Ca2Cu2AsBi (#38) by PET-OMat-S (machine-learned potential) → mean atomic volume 22.8 Å^3/atom
Zn3HgMg2Te6 (#156) by HSE06 → theoretical bandgap 1.42 eV
Si4C3Ge (P-43m), at 4 GPa by MS2 → density of states within about 0.2 eV of the Fermi energy 0.137 states/eV per atom
SnCl3 (C2/m), at 6 GPa by HSEsol (remark: doubtful: the cells may differ in a second way, such as a distortion that only some of them made, so their differences needn't come from the stated change) → theoretical bandgap 2.57 eV